The etch step PF3(g) → F (on 1 Ti) + PF2 (on 1 O and 1 Ti) (PF3 breaking its P-F bond) on bare tetragonal SrTiO3(001), TiO2-ended (1.21 nm² cell) was studied in transition-state theory on RPBE//r²SCAN+rVV10 (remark: not checked against measurements), where its base-10 logarithm of the forward rate per unoccupied site in s⁻¹, from the gas at 1 Torr, 250 °C equals -3.9 and its base-10 logarithm of the forward rate per unoccupied site in s⁻¹, from the gas at 1 Torr, 600 °C equals -1.9. Within RPBE on r²SCAN geometries, Os impurity in hexagonal NTa [P-62m, no. 189] (chemical potentials bounded by the elemental phases or spontaneous vacancy formation, competing compounds not considered) (remark: not checked against measurements; may not be converged with the cell's size; this route is in doubt) is found to have a Ta-rich equilibrium activation enthalpy of interstitial diffusion, with its most stable site as the zero of energy of 7.09 eV and a N-rich equilibrium activation enthalpy of interstitial diffusion, with its most stable site as the zero of energy of 9.06 eV. Within r²SCAN+rVV10, a gain peak (mostly the O-H stretch of hydrogen-bonded OH bonded to two Al; the lower in wavenumber of 2 such) in the infrared difference spectrum (after less before, reacting groups only, field normal to the surface, 20 cm-1 line width) of the step O-H* + (O)2MoF4* → (O)3MoF3* + HF (earlier: MoF6 binds at O-H and loses F as HF, then the grafted group loses F as HF to another O-H) on hydroxyl-covered (0001) face of alpha-Al2O3 with 15.3 bridged OH groups/nm² (in-plane cell area of 1.4 nm²) (remark: not checked against measurements; the product may have lower forms) is found to have an IR intensity gain per cell, expressed as a single line of equal peak height of 64 km/mol. Within r²SCAN+rVV10, a wurtzite Zn0.67Mg0.33O(0001) film sandwiched between Al-terminated CoAl(001) electrodes under short-circuit conditions (8 cation planes thick, ordered alloy with zigzag chains of the rarer cation, CsCl-type CoAl strained to fit the film, single domain, at the interface that the polarization points toward) (remark: not checked against measurements; an interface reacted; the film reconstructed here) is found to have an out-of-plane separation Δz between the film's outermost cations and the electrode's terminating plane of 2.57 Å, a buckling Δz of the first electrode plane of 0.32 Å, a total Bader charge in the interface-side half of the electrode slab of 4.52 e/nm², a Bader atomic charge averaged over the film's outermost O atoms of -1.51 e and a maximum height of the film's O atoms above its outermost cation plane of 1.31 Å. Within binary-encounter-Bethe (BEB) theory on G0W0 levels//ωB97X-D3(BJ), gaseous ReMe (name: methylrhenium) (remark: not checked against measurements) is found to have a maximum total electron-impact ionization cross section of 10.9 Å² and an electron energy at which the ionization cross section peaks of 60 eV. Interstitial carbon paired with aluminum at a substitutional site (C_i–Al_Si) in diamond cubic Si (total spin moment of 0 μB in the +1 charge state and 1 μB in the 0 charge state, with a metastable structure in the +1 charge state) was studied in DD-r²SCAN (remark: the same atoms are lower as another defect; one charge would lose its carrier to a band), where its trap level Et − Ev (+/0) equals -0.12 eV and its trap depth Ec − Et (+/0) equals 1.27 eV. Within HSE06 + transition-state theory with a kT/h prefactor, O vacancy close to the Al0.25Ga0.75N(0001)/Al2O3 interface (2.9 Å into the amorphous Al2O3 from interface 2, the N face, (000-1), of Al0.25Ga0.75N against Al2O3, total charge +1, reaction: H in the O vacancy → the vacancy + H on a nearby anion) (remark: one path at one site in one model; not checked against measurements) is found to have a lg(kf/s⁻¹), ZPE-corrected, at 125 °C of -15.7, a lg(kf/s⁻¹), ZPE-corrected, at 400 °C of -3.8, a log10 k_−1 (k_−1 in s⁻¹, reverse step, ZPE-corrected) at 125 °C of 8.4 and a log10 k_−1 (k_−1 in s⁻¹, reverse step, ZPE-corrected) at 400 °C of 10.5. Tungsten on the germanium site (WGe) in tetragonal GeO2 (overall spin moment 0 μB when the defect charge is +2, 1 μB when it is +1) was studied in HISS (remark: such barriers missed their lab check, and real ones can be far lower), where its height of the crossing point above the initial-state minimum in the configuration coordinate diagram, electron capture at q = +2 equals 1.17 eV, its Eb (Marcus), electron capture, q = +2 equals 1.17 eV, its classical thermal barrier for hole capture from the 1D configuration-coordinate model, starting charge state +1 equals 0.28 eV and its Eb (Marcus), hole capture, q = +1 equals 0.25 eV.